Calculated properties

Task: estimate the r²SCAN result for Cd5 Cr1 Ni2 O8 in P4/mmm, no. 123.
Answer: net magnetization 0.41 Bohr magnetons per atom

Task: estimate the GFN1-xTB (tight binding) result for ordered InP<sub>0.2</sub>As<sub>0.8</sub> in Imm2, no. 44 ((100) in-plane biaxial strain of +2.25%).
Answer: volume per atom 28.4 A^3/atom

Task: estimate the HSE result for Al2 O6 Sn1 Zn1 in R3, no. 146.
Answer: formation energy from the elements -2.36 eV atom⁻¹

Q: What does MACE-MPA-0 (machine-learned potential) give for Eu1 Ga6 Ni1 in P4/mmm, no. 123?
A: The polycrystalline shear modulus in the Voigt-Reuss-Hill approximation is 34.68 GPa, the Hill-averaged Young's modulus is 87.99 GPa, the stiffness matrix element C11 is 106.7 GPa, the stiffness matrix element C12 is 31.17 GPa, the stiffness matrix element C13 is 45.73 GPa and the stiffness matrix element C33 is 114.7 GPa.

Task: estimate the PET-OMat-S (machine-learned potential) result for Ge6 Ni6 Ti1 in P6/mmm, no. 191.
Answer: volume per atom 13.3 A^3/atom

Q: What does LDA give for Ti3Ir in Fm-3m (remark: not the ground state)?
A: The density of states within about 0.2 eV of the Fermi energy is 1.612 states/eV per atom, the average electron speed at the Fermi level is 3.009 10⁵ m/s and the maximum site-projected spin moment is 0.000 Bohr magnetons.

Task: estimate the PET-OMat-S (machine-learned potential) result for Al2 C2 Cr1 V3 in P3m1, no. 156.
Answer: K<sub>0</sub> 164 GPa

Q: What does r²SCAN give for SrCuNi2F8 in Cmmm (remark: doubtful: two programs disagree under PBEsol)?
A: The net magnetization is 0.42 Bohr magnetons per atom.

Q: What does revTPSS give for C1 N5 Zr6 in C2/m, no. 12 (-2% [010] uniaxial strain)?
A: The density of states within about 0.4 eV of the Fermi energy is 0.281 states/eV per atom.

Q: What does PBEsol+DMFT give for Co1 Mn1 Pd2 in I4/mmm, no. 139?
A: The maximum long-time d-shell magnetic moment in the paramagnetic phase is 3.885 Bohr magnetons and the highest instantaneous on-site magnetic moment of the d electrons is 3.987 Bohr magnetons.

Q: What does PET-OMAD-S (machine-learned potential) give for Cd2 Pd1 Pt3 Y2 in P3m1, no. 156?
A: The volume per atom is 19.5 A^3/atom.

Q: What does GGA-PBEsol give for Li1 Ti1 in P4/nmm, no. 129?
A: The θ<sub>D</sub>^el is 322.6 K.

Task: estimate the GGA-PBEsol result for Al5 Co2 Pt2 Rh1 in P4/mmm, no. 123.
Answer: net magnetization 0.07 Bohr magnetons per atom

Task: estimate the WC result for Mo3 Ru4 Ti1 in I4/mmm, no. 139.
Answer: density of states within about 0.2 eV of the Fermi energy 0.847 states/eV per atom

Task: estimate the r²SCAN result for Au1 In2 Ni2 in P3m1, no. 156 (at p = 4 GPa).
Answer: volume per atom 16.4 A^3/atom

Q: What does AM05 give for FeNi5 in P4/mmm (remark: doubtful: it includes the strain energy of another functional's geometry)?
A: The formation energy from the elements is -0.02 eV atom⁻¹.